| formula | symmetry | theory | remark | average high-frequency dielectric constant | orientationally averaged refractive index in the long-wavelength limit |
|---|---|---|---|---|---|
| wurtzite-kesterite Ag₂ZnSnS₄ | - | r2SCAN | doubtful | 6.554 | 2.560 |
| BaSrScTaO₆ | Cm | HLE16 | - | 4.514 | 2.125 |